Simulation summary

Q: What does DFT (LDA) give for Y2SrO4 (space group Fd-3m)?
A: The formation energy from the elements is -3.7 eV per atom.

Task: estimate the DFT-HSE06 result for In3Hg2Ag3Se8 (space group P-4).
Answer: formation energy from the elements -0.5 eV per atom

Task: estimate the DFT-r2SCAN result for double half-Heusler InNi2Ti2Sb.
Answer: formation energy from the elements -0.6 eV per atom

Q: What does DFT-r2SCAN give for SnGe2 (space group I-4m2)?
A: The formation energy from the elements is 0.0 eV per atom.

Task: estimate the DFT-r2SCAN result for NiSiP2 (space group P3m1).
Answer: formation energy from the elements -0.3 eV per atom

Task: estimate the DFT-PBEsol result for Mn2FeNi (space group I-4m2) (remark: doubtful).
Answer: formation energy from the elements 0.0 eV per atom

Q: What does rVV10 give for a sheet of Sr2TeBr2 (space group R-3m) (1 layer)?
A: The formation energy from the elements is -2.1 eV per atom.

Q: What does DFT (LDA) give for PtCs2H4 (space group P4_2/mnm) (remark: doubtful: it includes the strain energy of another functional's geometry)?
A: The formation energy from the elements is -0.5 eV per atom.